First-principles data

We ran HSE06 on trigonal Pb4HgZnTe6 (P3m1) and found that its calculated minimum direct energy gap is 1.213 eV.

We ran HSE06 on rhombohedral TaTiMoP3 (R3) (remark: doubtful: it includes the strain energy of another functional's geometry) and found that its formation enthalpy is -1.04 eV atom⁻¹.

We ran HSE06 on MgSn2WO6 (R3) (remark: doubtful) and found that its calculated minimum direct energy gap is 3.210 eV.

When TiB3 (C2/m) is calculated with r²SCAN, the room-temperature resistivity is 12.1 uOhm cm.